Computed values

Formula	System	Method	Remark	Result
CHCHCCH on the Ni/Si-terminated NiSi(010) surface (b < a < c setting)	-	rev-vdW-DF2	-	smallest bond length between C of the adsorbate and Si of the surface 1.87 Å; smallest bond length between C of the adsorbate and Ni of the surface 2.21 Å; intramolecular C–H bond length of the adsorbed species 1.10 Å; largest C-C bond length inside the adsorbate 1.46 Å
C2H2 on the Co/Si-terminated (100) surface of CoSi	-	rev-vdW-DF2	-	smallest bond length between C of the adsorbate and Si of the surface 1.85 Å; smallest bond length between C of the adsorbate and Co of the surface 1.99 Å; maximum C-H bond length within the adsorbate 1.10 Å; d_C–C of the adsorbed species 1.41 Å
CCHCHC* on Si-terminated NbSi2(10-12)	-	rev-vdW-DF2	-	smallest bond length between C of the adsorbate and Si of the surface 1.81 Å; smallest bond length between C of the adsorbate and Nb of the surface 2.40 Å; largest C-C bond length inside the adsorbate 1.44 Å; maximum C-H bond length within the adsorbate 1.10 Å
C2H2 bound to the silicon-terminated (10-11) face of hexagonal-phase MoSi2	-	rev-vdW-DF2	-	smallest bond length between C of the adsorbate and Si of the surface 1.84 Å; smallest bond length between C of the adsorbate and Mo of the surface 2.35 Å; intramolecular C–H bond length of the adsorbed species 1.10 Å; d_C–C of the adsorbed species 1.40 Å
CH2CCH2* on Si-terminated NiSi2(111)	-	rev-vdW-DF2	-	smallest bond length between C of the adsorbate and Si of the surface 1.92 Å; smallest bond length between C of the adsorbate and Ni of the surface 2.10 Å; intramolecular C–H bond length of the adsorbed species 1.10 Å; d_C–C of the adsorbed species 1.51 Å
cyclo[CH2CH2CH2CH2CH] adsorbed on Si-terminated C49-TiSi2(021) (axes a < c < b)	-	rev-vdW-DF2	-	smallest bond length between C of the adsorbate and Si of the surface 1.93 Å; smallest bond length between H of the adsorbate and Ti of the surface 2.10 Å; intramolecular C–H bond length of the adsorbed species 1.14 Å; largest C-C bond length inside the adsorbate 1.55 Å
CH2CO* on Si-terminated CoSi2(111)	-	rev-vdW-DF2	-	smallest bond length between C of the adsorbate and Si of the surface 2.01 Å; smallest bond length between C of the adsorbate and Co of the surface 1.88 Å; smallest bond length between O of the adsorbate and Si of the surface 1.80 Å; intramolecular C–H bond length of the adsorbed species 1.10 Å; d_C–C of the adsorbed species 1.45 Å; intramolecular C–O bond length of the adsorbed species 1.32 Å
CHNH2 adsorbed on Si-terminated HfSi(210) (axes b < c < a)	-	rev-vdW-DF2	-	smallest bond length between C of the adsorbate and Si of the surface 1.90 Å; smallest bond length between C of the adsorbate and Hf of the surface 2.40 Å; smallest bond length between N of the adsorbate and Hf of the surface 2.27 Å; intramolecular C–H bond length of the adsorbed species 1.11 Å; intramolecular C–N bond length of the adsorbed species 1.47 Å; intramolecular N–H bond length of the adsorbed species 1.02 Å
star-C4 adsorbed on Si-terminated IrSi(011) (axes b < a < c)	star-C4: three bare carbon atoms around a fourth	rev-vdW-DF2	-	smallest bond length between C of the adsorbate and Si of the surface 1.86 Å; smallest bond length between C of the adsorbate and Ir of the surface 1.97 Å; largest C-C bond length inside the adsorbate 1.48 Å
cyclo[CH(SiH3)CHCHCHCH]/TaSi2(10-12) adsorption system (Si-terminated surface)	-	rev-vdW-DF2	an adsorbed state has a lower form, perhaps behind a barrier; some starts fell apart, so it may be short-lived	smallest bond length between C of the adsorbate and Si of the surface 1.93 Å; smallest bond length between C of the adsorbate and Ta of the surface 2.54 Å; intramolecular Si–H bond length of the adsorbed species 1.49 Å; intramolecular Si–C bond length of the adsorbed species 1.89 Å; largest C-C bond length inside the adsorbate 1.56 Å
CHNH adsorbed on Si-terminated PtSi(011) (axes b < a < c)	-	rev-vdW-DF2	-	smallest bond length between C of the adsorbate and Si of the surface 1.93 Å; smallest bond length between C of the adsorbate and Pt of the surface 2.31 Å; smallest bond length between N of the adsorbate and Si of the surface 1.76 Å; intramolecular C–H bond length of the adsorbed species 1.10 Å; intramolecular C–N bond length of the adsorbed species 1.41 Å; intramolecular N–H bond length of the adsorbed species 1.02 Å